{"formula": "Y2B3C2", "sg": "Cmmm", "xc": "PBE", "energy of formation [eV/atom]": -0.52}
{"formula": "PtYAs", "sg": "#194", "xc": "r2SCANh", "density [g/cm³]": 9.92}
{"formula": "Nb4ZrO8", "sg": "#194", "xc": "r2SCAN", "volume [Å³/atom]": 12.2}
{"formula": "V2SrBaO6", "sg": "#123", "xc": "r2SCAN", "net moment [μB/atom]": 0.20}
{"formula": "Lu2O3", "sg": "R-3c", "case": "no spin", "xc": "PBE", "density [g/cm³]": 9.48, "cohesive energy [eV/atom]": 7.02, "experiment": "Lu2O3 (cubic, Ia-3): density = 9.41 g/cm³ (298 K)"}
{"formula": "NaTaO2", "sg": "P63/mmc", "xc": "HSE06", "calculated least direct gap [eV]": 2.38}
{"formula": "InAu4Sm", "sg": "#216", "xc": "r2SCAN", "volume [Å³/atom]": 20.5}
{"formula": "CsNiO2", "sg": "Cmce", "xc": "r2SCAN+U", "calculated least direct gap [eV]": 1.42}